Cd₅SSeTe₃ (space group #8), neutral cadmium-site vacancy (next to 1 Se and 3 Te), 30-atom cell, μi = μi(pure element) by PBEsol -> formation enthalpy 2.28 eV
half-Heusler GePdZr, scandium substitutional on zirconium, 1/8 substitution by WC (remark: doubtful: it includes the strain energy of another functional's geometry) -> ΔE_sub 0.15 eV
Ba₂Cl₂NiO₁₀Te₄ (space group #2) by BEEF-vdW -> maximum site-projected spin moment 1.525 μB
La3NbO7 (space group C2221), Sr substituting for La (6-fold site), 16.7% Sr by LDA -> calculated largest energy gap near the Fermi level 3.003 eV, calculated E_gap (HOMO-LUMO) 0.000 eV [experiment: undoped La3NbO7 (phase not stated): band gap = 3.9 eV (powder)]
InAl2P2Sb (space group P3m1), (11-20) surface, 4.1 Å film by HSE12 -> calculated minimum direct band gap 2.733 eV
Nb₂Ta (space group #65), (010)-oriented surface, thickness t = 20.8 Å by r2SCAN+SOC -> surface energy per unit area 2.46 J/m2
Te₄Ti₅ (space group #87), (110)-oriented surface, thickness t = 7.1 Å by HISS -> electron work function 3.98 eV
Cr₂Ir₉Ni (space group #123), neutral chromium-on-iridium antisite (site 3 of 4), 48-atom cell, μi = μi(pure element) by PBEsol (remark: doubtful) -> formation enthalpy 0.11 eV
Mg₈Pt₆Sc (space group #148) by optB88-vdW (remark: doubtful: it includes the strain energy of another functional's geometry) -> enthalpy of formation -0.82 eV/atom
IrRhGe4 (space group I41/amd), (100) surface, 8.3 Å film by r2SCAN -> average nearest-neighbor distance 2.501 Å, vertical distance between the film's topmost and bottommost nuclei 6.303 Å, min. internuclear distance 2.479 Å
AlBa₂PSi (space group #11) by r2SCAN+D3(BJ) -> enthalpy of formation -0.76 eV/atom
wolframite-type GaO₄Ta, hydrogen substitutional on oxygen (next to 2 Ga and 1 Ta), 1/16 substitution by PBEsol -> total magnetic moment per cell 1 μB
BaRhZn₂ (space group #160), (112̄0)-oriented surface, thickness t = 6.5 Å by r2SCAN -> N(E) within ~0.2 eV of EF 0.383 states/eV per atom
Cd₅S₃Se₃Zn (space group #6) by r2SCAN -> hole effective mass (harmonic mean over directions) 0.314 m_0
RbTmO2 (space group R-3m) by HSE06 -> magnetic moment per atom 0.50 Bohr magnetons per atom
Br₆CaLiMgNa (space group #146) by PET-MAD-S 1.6 (machine-learned potential) -> shear modulus (VRH average) 12.36 GPa, modulus of elasticity (Hill average) 31.71 GPa, elastic constant C11 37.94 GPa, elastic constant C12 14.55 GPa, elastic constant C13 18.30 GPa, elastic constant C33 42.05 GPa